Calculated properties

We ran LAK on r²SCAN geometries on a Ga atom (bonded to 4 O; 2.75 Å from the defect) at interstitial H (charge +1; as a hydroxyl; nearest metals In at 2.7 Å, In at 2.7 Å, Ga at 2.8 Å, In at 2.8 Å and In at 2.9 Å) in amorphous indium-gallium oxide (1:1 In:Ga) (remark: such values missed their lab check; a learned potential made the glass; includes a lasting rearrangement of the glass) and found that its ⁷¹Ga quadrupole coupling C_Q (eQV_zz/h) is 14.9 MHz. When a Ga atom (bonded to 4 O; 3.62 Å from the defect) at interstitial H (charge -1; as a hydroxyl; nearest metals In at 2.4 Å, In at 2.5 Å, In at 2.6 Å, Ga at 2.9 Å and In at 2.9 Å) in amorphous indium-gallium oxide (3:1 In:Ga) is calculated with LAK on r²SCAN geometries (remark: such values missed their lab check; a learned potential made the glass; it may ionize in a larger cell; metals trap two of the electrons, and in HSE06 such forms are almost never as stable as charge +1), the ⁷¹Ga quadrupole coupling C_Q (eQV_zz/h) is 23.0 MHz. When a Ga atom (with a share of the trapped electrons; neighbours O at 1.82, 1.90 and 1.92 Å; nearest metal Ga at 2.36 Å; 2.64 Å from the defect) at an O vacancy (charge 0; the missing O was bonded to 1 Ga and 3 Zn; nearest metals Zn at 2.1 Å, Zn at 2.1 Å, Zn at 2.5 Å, Ga at 2.6 Å and Ga at 3.1 Å) in In-Ga-Zn oxide (amorphous, 1:3:6 metal atomic ratio) is calculated with DFT (r2SCAN) (remark: such values missed their lab check; a learned potential made the glass; the sign means little, as η is near 1), the ⁷¹Ga quadrupole coupling C_Q (eQV_zz/h) is -21.5 MHz and the electric field gradient asymmetry parameter is 0.98. When a Ga atom (bonded to 4 O at 1.81 to 1.90 Å) in In-Ga-Zn oxide (amorphous, 5:1:6 metal atomic ratio) (defect-free, quenched sample 1) is calculated with HSE06 on r²SCAN geometries (remark: such values missed their lab check; a learned potential made the glass), the ⁷¹Ga quadrupole coupling C_Q (eQV_zz/h) is 20.8 MHz. We ran HSE06 on r²SCAN geometries on a Ga atom (bonded to 4 O; 3.50 Å from the defect) at an O vacancy (charge 0; the missing O was bonded to 2 In and 2 Zn; nearest metals Zn at 1.8 Å, In at 1.9 Å, Zn at 2.2 Å, In at 2.5 Å and In at 2.9 Å) in In-Ga-Zn oxide (amorphous, 2:1:2 metal atomic ratio) (remark: such values missed their lab check; a learned potential made the glass; it may ionize in a larger cell) and found that its ⁷¹Ga quadrupole coupling C_Q (eQV_zz/h) is 20.0 MHz. We ran DFT (r2SCAN) on a Ga atom (bonded to 4 O at 1.83 to 1.88 Å) in a-InGaZnO4 (cooling rate 3 K/ps) (defect-free, quenched sample 3) (remark: such values missed their lab check; a learned potential made the glass) and found that its ⁷¹Ga quadrupole coupling C_Q (eQV_zz/h) is 16.1 MHz and its electric field gradient asymmetry parameter is 0.09. When a Ga atom (bonded to 5 O at 1.84 to 2.24 Å) in In-Ga-Zn oxide (amorphous, 2:2:1 metal atomic ratio) (defect-free, quenched sample 1) is calculated with r²SCAN with semicore states (remark: such values missed their lab check; a learned potential made the glass), the ⁷¹Ga quadrupole coupling C_Q (eQV_zz/h) is -18.8 MHz. We ran HSE06 on r²SCAN geometries on a Ga atom (bonded to 5 O; 3.25 Å from the defect) at an O vacancy (charge 0; the missing O was bonded to 3 Ga; nearest metals Ga at 1.5 Å, Ga at 1.7 Å, Ga at 2.2 Å, Ga at 3.3 Å and Ga at 3.5 Å) in amorphous Ga2O3 (remark: such values missed their lab check; a learned potential made the glass) and found that its ⁷¹Ga quadrupole coupling C_Q (eQV_zz/h) is -15.7 MHz. We ran r²SCAN with semicore states on a Ga atom (bonded to 5 O at 1.85 to 2.04 Å) in In-Ga-Zn oxide (amorphous, 1:3:2 metal atomic ratio) (defect-free, quenched sample 3) (remark: such values missed their lab check; a learned potential made the glass) and found that its ⁷¹Ga quadrupole coupling C_Q (eQV_zz/h) is -23.8 MHz. We ran HSE06 on r²SCAN geometries on a Ga atom (with a share of the trapped electrons; neighbours O at 1.81, 1.84, 1.85 and 1.85 Å; nearest metal Ga at 2.80 Å; 2.34 Å from the defect) at an O vacancy (charge 0; the missing O was bonded to 2 Ga and 2 Zn; nearest metals Zn at 1.6 Å, Ga at 1.6 Å, Zn at 2.2 Å, Ga at 2.3 Å and Ga at 3.2 Å) in amorphous Ga-Zn oxide (Ga:Zn = 5:1) (remark: such values missed their lab check; a learned potential made the glass) and found that its ⁷¹Ga quadrupole coupling C_Q (eQV_zz/h) is 28.8 MHz and its electric field gradient asymmetry parameter is 0.48. We ran LAK on r²SCAN geometries on a Ga atom (bonded to 4 O; 4.00 Å from the defect) at an O vacancy holding one H (charge +1; as H on metal; the missing O was bonded to 1 In and 2 Zn; nearest metals Zn at 1.8 Å, Zn at 1.9 Å, In at 2.8 Å, Zn at 2.8 Å and Zn at 3.3 Å) in In-Ga-Zn oxide (amorphous, 1:1:2 metal atomic ratio) (remark: such values missed their lab check; a learned potential made the glass; the sign means little, as η is near 1) and found that its ⁷¹Ga quadrupole coupling C_Q (eQV_zz/h) is 17.3 MHz. When a Ga atom (bonded to 4 O at 1.80 to 1.95 Å) in amorphous In-Ga-Zn oxide (In:Ga:Zn = 2:1:1) (defect-free, quenched sample 7) is calculated with HSE06 on r²SCAN geometries (remark: such values missed their lab check; a learned potential made the glass), the ⁷¹Ga quadrupole coupling C_Q (eQV_zz/h) is -25.0 MHz. We ran LAK on r²SCAN geometries on a Ga atom (bonded to 5 O at 1.87 to 2.00 Å) in In-Ga-Zn oxide (amorphous, 4:2:3 metal atomic ratio) (defect-free, quenched sample 1) (remark: such values missed their lab check; a learned potential made the glass) and found that its ⁷¹Ga quadrupole coupling C_Q (eQV_zz/h) is 13.2 MHz. When a Ga atom (bonded to 5 O; 3.61 Å from the defect) at an O vacancy holding one H (charge +1; as H on metal; the missing O was bonded to 2 In and 1 Ga; nearest metals Ga at 1.7 Å, In at 2.1 Å, In at 3.3 Å, In at 3.5 Å and Ga at 3.6 Å) in In-Ga-Zn oxide (amorphous, 2:3:1 metal atomic ratio) is calculated with HSE06 on r²SCAN geometries (remark: such values missed their lab check; a learned potential made the glass), the ⁷¹Ga quadrupole coupling C_Q (eQV_zz/h) is 22.1 MHz. When a Ga atom (neighbours O at 1.88, 1.95, 1.96 and 2.21 Å; H at 1.53 Å; nearest metal Ga at 3.05 Å; 1.53 Å from the defect) at an O vacancy holding two H (charge 0; as two H on metals; the missing O was bonded to 1 In and 2 Ga; nearest metals Ga at 2.1 Å, Ga at 2.4 Å, In at 2.5 Å, Ga at 2.9 Å and Ga at 3.3 Å) in In-Ga-Zn oxide (amorphous, 1:4:1 metal atomic ratio) is calculated with HSE06 on r²SCAN geometries (remark: such values missed their lab check; a learned potential made the glass), the ⁷¹Ga quadrupole coupling C_Q (eQV_zz/h) is -29.3 MHz and the electric field gradient asymmetry parameter is 0.60. When a Ga atom (bonded to 4 O; 3.14 Å from the defect) at an O vacancy (charge 0; the missing O was bonded to 2 Ga and 1 Zn; nearest metals Ga at 1.4 Å, Ga at 1.6 Å, Zn at 1.7 Å, Ga at 3.1 Å and Ga at 3.5 Å) in In-Ga-Zn oxide (amorphous, 1:1:4 metal atomic ratio) is calculated with HSE06 on r²SCAN geometries (remark: such values missed their lab check; a learned potential made the glass), the ⁷¹Ga quadrupole coupling C_Q (eQV_zz/h) is 7.9 MHz.